DFT results

Formula, Space group, Theory, Alloy formation enthalpy from the F-43m parent compounds BN and BAs [meV per atom]
B4As3N, No. 215, HSE06, 487.5